Calculated properties

Task: estimate the r²SCAN+rVV10//rev-vdW-DF2 result for the reaction Pt(CH3)2(CO)2* + H* → Pt(CH3)(CO)2* + CH4* on Si-terminated PtSi(011) (axes b < a < c) precovered with 2.5 H per nm² (periodic surface cell of 1.58 square nanometres) (remark: the same calculation in rev-vdW-DF2 missed its lab check on clean surfaces' barriers; it may split as it lands).
Answer: barrier height from the separately adsorbed reactants 1.23 eV

Task: estimate the harmonic transition-state theory on rev-vdW-DF2 result for the reaction Rh(cod)(Cp)* + H* → Rh(cod)* + CpH* on Rh(211) precovered with 11.2 H per nm² (1.78 nm² cell, cod: 1,5-cyclooctadiene) (remark: this method missed its lab check on clean surfaces' barriers; an adsorbate's ring lies on the surface, and has nearly left its metal; the barrier may be too high, as the path starts above the reactants' lowest state; the barrier may be too low, as DFT didn't follow the whole path; DFT didn't follow the whole path; may be too fast, as any rise to the separated fragments isn't counted).
Answer: log10(k$_{f}$/s⁻¹) at 200 °C, per site at unit coverages -1.8, log10(k$_{f}$/s⁻¹) at 300 °C, per site at unit coverages 0.8 and log10(k$_{f}$/s⁻¹) at 400 °C, per site at unit coverages 2.5

Q: What does HSE06 give for $\mathrm{N_{O}}$–$\mathrm{Hf_{Si}}$ in α-quartz SiO$_{2}$ (charge +2, spin 1/2, about C1 symmetry, nucleus: O with 1 N at 1.32 Å and 1 Si at 1.74 Å, 1.32 Å from the atom with the most spin)?
A: The a$_{iso}$(¹⁷O) is -33.5 MHz, the anisotropic part b of the ¹⁷O hyperfine interaction (A∥ = a$_{iso}$ + 2b) is -52.9 MHz, the ¹⁷O quadrupole coupling constant is -12.7 MHz, the EFG asymmetry (V$_{xx}$ − V$_{yy}$)/V$_{zz}$ is 0.58, the Voronoi spin population of the atom is 0.289 electrons and the s-orbital spin population in the atom's PAW sphere is 0.006 electrons.

Task: estimate the RPBE result for the C_2O≡Si• center near the SiO$_{2}$/3C-SiC(001) interface (0.8 Å into the 3C-SiC from interface 1, total charge 0, reaction: Si• + HF → Si-F + H) (remark: one path at one site in one model; the released atom ends up bonded, not free; not checked against measurements).
Answer: activation energy of the forward reaction 1.72 eV

Task: estimate the PBEsol result for a random distribution of Nb on the Ir sublattice of Ir (space group Fm-3m) (concentration of 12.0 per 100 host sites).
Answer: theoretical density 20.7 g cm⁻³ and volume dilatation referred to a perfect lattice of as many sites (uncertain by no less than 0.5 percentage points) 2.6 %

Task: estimate the RPBE result for $\mathrm{Va_{Os}}$–$\mathrm{N_{i}}$ in OsAl (space group Pm-3m) (remark: not checked against measurements; a lower pair with a displaced host atom isn't counted).
Answer: formation energy above that of the most favorable N site, at the Os-rich extreme where the formation energy of a native defect falls to zero 1.22 eV, formation energy above that of the most favorable N site, at the Al-rich extreme where the formation energy of a native defect falls to zero 0.24 eV and ΔE$_{f}$ relative to the most stable N site (midpoint chemical potentials) 0.73 eV

Task: estimate the r2SCAN result for an O atom (neighbours Ga at 1.86 Å (which has 4 O), Ga at 1.87 Å (3 O), Zn at 1.96 Å (5 O); 3.31 Å from the defect) at an O vacancy holding one H (charge 0; as H on metal; the missing O was bonded to 1 In, 1 Ga and 1 Zn; nearest metals Ga at 2.1 Å, Zn at 2.2 Å, In at 2.2 Å, Zn at 3.3 Å and Zn at 3.5 Å) in amorphous In-Ga-Zn oxide (In:Ga:Zn = 1:3:6) (remark: not checked against measurements; a learned potential made the glass; it may ionize in a larger cell; this form is never the stable one in HSE06).
Answer: ¹⁷O isotropic hyperfine coupling constant -81.0 MHz, smallest-magnitude principal value of the ¹⁷O hyperfine tensor -72.0 MHz, intermediate-magnitude principal component of the oxygen-17 hyperfine interaction -73.0 MHz and principal ¹⁷O HFCC (largest in magnitude) -97.0 MHz

Q: What does CCSD(T)//ωB97X-D3(BJ) give for the gas-phase dissociative ionization e⁻ + RhCp(OH2) → Rh(OH2)⁺ + Cp + 2 e⁻ (remark: not checked against measurements; a large triples correction; a structure keeps a stray imaginary mode)?
A: The thermochemical threshold at 0 K is 9.90 eV.